Computed values

Ba₁₆ZrSn₇S₃₂ (space group P1, no. 1)
functional: r2SCAN+rVV10
net spin moment: 0.00 μ_B/atom

Ag8MgAl7O16 (space group P-3m1)
functional: r2SCANh
net spin moment: 0.03 μ_B/atom

BiInS2 (space group P21/m)
functional: hybrid DFT (HSE06)
net spin moment: 0.00 μ_B/atom

Cs₂₄Pr₇AlO₂₄ (space group Cm, no. 8)
functional: DFT (PBEsol)
remark: 4f moments left out
net spin moment: 0.00 μ_B/atom

MoRh2 (space group Cmcm)
functional: DFT (r2SCAN)
net spin moment: 0.00 μ_B/atom

Pt₉Ag₁₇Sb (space group R3m, no. 160)
functional: DFT (r2SCAN)
net spin moment: 0.00 μ_B/atom

SnTe (space group F-43m, no. 216)
functional: HSEsol
net spin moment: 0.00 μ_B/atom

CuZr₄Se₄S₄ (space group F-43m, no. 216)
functional: DFT (r2SCAN)
net spin moment: 0.00 μ_B/atom

MgCdS2 (space group P-4m2)
functional: r2SCAN+rVV10
net spin moment: 0.00 μ_B/atom

Fe₁₄CoGa (space group Cmmm, no. 65)
functional: DFT (r2SCAN)
net spin moment: 2.40 μ_B/atom

SrDyCuSe₃ (space group Pnma, no. 62)
functional: DFT (r2SCAN)
remark: 4f moments left out
net spin moment: 0.00 μ_B/atom

Y₈MoSi₇O₂₈ (space group Cm, no. 8)
functional: r2SCAN0
remark: the magnetic order is undecided
net spin moment: 0.05 μ_B/atom

TlO(CH₄N₂)(CH₄PO₃N₂)(CH₅PO₃N₂)₂(OH)₂ (space group P1, no. 1)
functional: r2SCAN+rVV10
remark: the magnetic order is undecided
net spin moment: 0.04 μ_B/atom

Ba₁₆Zr₇RuO₃₂ (space group P4/mmm, no. 123)
functional: r2SCAN0
remark: the magnetic order is undecided
net spin moment: 0.04 μ_B/atom

Ti₄SnO₁₀ (space group P4₂/mnm, no. 136)
functional: r2SCAN+rVV10
net spin moment: 0.00 μ_B/atom

Pt5AuS8 (space group F-43m)
functional: DFT (r2SCAN)
net spin moment: 0.00 μ_B/atom

Ti₃CO₃ (space group P2₁/m, no. 11)
functional: DFT (r2SCAN)
net spin moment: 0.00 μ_B/atom

CeCrSbO₆ (space group P-31c, no. 163)
functional: r2SCAN+U
net spin moment: 0.00 μ_B/atom

CdSe₂O₅ (space group C2/c, no. 15)
functional: DFT (r2SCAN)
net spin moment: 0.00 μ_B/atom

perovskite LaYO₃
functional: r2SCAN+rVV10
net spin moment: 0.00 μ_B/atom

Mn₃Cu (space group C2/m, no. 12)
functional: DFT (r2SCAN)
net spin moment: 0.00 μ_B/atom

Zr2Co3Ge4 (space group Cmce)
functional: DFT (r2SCAN)
net spin moment: 0.00 μ_B/atom

Ti₆VGa₅ (space group P2/m, no. 10)
functional: DFT (r2SCAN)
net spin moment: 0.00 μ_B/atom

LiEuAg₂P₂ (space group P-3m1, no. 164)
functional: DFT (r2SCAN)
net spin moment: 0.00 μ_B/atom

Ca₅Ga₂As₆ (space group Pbam, no. 55)
functional: r2SCAN+rVV10
net spin moment: 0.00 μ_B/atom

PbMo6S8 (space group R-3)
functional: DFT (r2SCAN)
remark: the magnetic order is undecided
net spin moment: 0.10 μ_B/atom

Mo₂C (space group Pbcn, no. 60)
functional: DFT (r2SCAN)
net spin moment: 0.00 μ_B/atom

Sr₂Cu₂HfSe₅ (space group C2/m, no. 12)
functional: r2SCAN+rVV10
net spin moment: 0.00 μ_B/atom

VCu₂ (space group P4/nmm, no. 129)
functional: DFT (r2SCAN)
net spin moment: 0.00 μ_B/atom

BiSbSeBr (space group R-3m, no. 166)
functional: r2SCAN+rVV10
net spin moment: 0.00 μ_B/atom

Sc₂CoAl₈ (space group P4/mmm, no. 123)
functional: DFT (r2SCAN)
net spin moment: 0.00 μ_B/atom

ordered Hg₀.₅Cd₀.₅Te₀.₅Se₀.₅ (space group R3m, no. 160)
functional: r2SCANh
net spin moment: 0.00 μ_B/atom